First-principles data

With r2SCAN+rVV10, we obtain for Na4Ce3PaSe8 [R-3m] a ρ × λ (worst axis) of 122 ×10⁻¹⁶ Ω m² and a transport spin polarization of 99 %. Calculations on Hf2Cu2Al [P4/mbm] with r2SCAN meta-GGA yield a ρ × λ (worst axis) of 37.5 ×10⁻¹⁶ Ω m². With r2SCAN meta-GGA, we obtain for PtSc6Se3S2 [C2/m] a ρ × λ (worst axis) of 40.0 ×10⁻¹⁶ Ω m². Calculations on HfTi2Ni2Pd2As4 [Pm] with r2SCAN meta-GGA yield a ρ × λ (worst axis) of 272 ×10⁻¹⁶ Ω m².